crystal	case	theory	remark	energy of the initial state relative to the neutral site alone and HCl in the gas [eV]	energy of the final state relative to the neutral site alone and HCl in the gas [eV]
an O vacancy near the interface of monoclinic HfO2(001) on amorphous SiO2	2.2 Å into the amorphous SiO2 from interface 1, total charge 0, reaction: among the atoms of Si-Si + HCl, a step that breaks Si-Si and Cl-H and forms Hf-Cl, Hf-O, Si-Cl, Si-O and Si-H	r2SCAN	one path at one site in one model; not checked against measurements	-0.23	-2.37